| Crystal | Space group | expt. | Functional | Result |
|---|---|---|---|---|
| Na2CdSiO4 | C2221 | - | MACE-MPA-0 (machine-learned potential) | shear modulus (VRH average) 22.77 GPa; Hill-averaged Young's modulus 61.05 GPa; Hill-averaged Poisson ratio 0.341; longitudinal wave velocity of the polycrystalline aggregate 5.181 km/s; transverse wave speed cT in a polycrystalline solid 2.546 km/s; Debye temperature from elastic constants 346.6 K |
| 2H-tungsten(IV) telluride | - | WTe2 (Pmn21): Young's modulus = 149.1 GPa (monolayer) | rev-vdW-DF2 | shear modulus (VRH average) 33.39 GPa; Hill-averaged Young's modulus 78.57 GPa; elastic stiffness c11 134.1 GPa; elastic stiffness c12 25.51 GPa; elastic stiffness c13 11.72 GPa |
| Co2Rh | P-3m1 | - | PET-OMat-S (machine-learned potential) | shear modulus (VRH average) 104.6 GPa; Hill-averaged Young's modulus 264.7 GPa; elastic stiffness c11 359.8 GPa; elastic stiffness c12 114.1 GPa; elastic stiffness c13 92.90 GPa; elastic stiffness c33 374.5 GPa |
| zinc-blende CdSe | F-43m | CdSe (F-43m): Young's modulus = 53 GPa (film, on GaSb (211)B substrate, nanoindentation); CdSe (P63mc): shear modulus = 15.3 GPa | GGA-PBE | shear modulus (VRH average) 14.98 GPa; Hill-averaged Young's modulus 40.44 GPa; elastic stiffness c11 56.43 GPa; elastic stiffness c12 39.03 GPa; elastic stiffness c44 21.56 GPa |